CdAs2 (P21/c), (001) surface, 8.2 Å film by hybrid DFT (HSE06) -> electron affinity 3.81 eV
Co3PtPd2 (No. 12) by DFT (r2SCAN) -> volume 13.2 Å³ per atom
CsAgCl2(001) slab (No. 63), 5.5 Å thin film by PET-OMat-S (machine-learned potential) -> surface energy 0.10 J/m²
purple plague (AuAl2), (311) surface plane, 12.7 Å thin film by vdW-DF2 (remark: doubtful: it includes the strain energy of another functional's geometry) -> surface energy 0.99 J/m²
V2CoPd(110) slab (No. 123), 5.5 Å thin film by MS-PBEl -> work function 4.34 eV
Zr2Ir3PtSi4 (P-4m2), neutral Pt-on-Ir antisite (5-fold site), 30-atom cell by DFT (r2SCAN) -> density of states within about 0.4 eV of the Fermi level 0.347 states/eV per atom
Sn2PtSe6 (No. 148), nanosheet, 1L by GLLB-SC (remark: doubtful) -> hole mass (harmonic mean over directions) 0.573 m_e
ScIBr (No. 11), nanosheet, 4L by r2SCAN+D3(BJ) -> mean distance to the nearest neighbour 2.783 Å, height between the outermost atoms 24.37 Å, mean spacing of the layers 6.891 Å
Ti6Al2N (P-3m1), neutral Ti-on-Al antisite, 27-atom cell by optB88-vdW -> density of states within about 0.4 eV of the Fermi level 1.013 states/eV per atom
TaNiSi (No. 189), substitutional As impurity at the Si site (next to 3 Ni and 6 Ta), with 11.1% arsenic by hybrid DFT (HSE06) -> density of states within about 0.4 eV of the Fermi level 0.453 states/eV per atom
Ni5InTe (No. 123), neutral H interstitial, 28-atom supercell by DFT (r2SCAN) -> density of states within about 0.4 eV of the Fermi level 0.592 states/eV per atom
La3AuAg3 (Imm2), (100) surface, 9.3 Å film by hybrid DFT (HSE06) (remark: doubtful: it includes the strain energy of another functional's geometry) -> surface energy 0.83 J/m²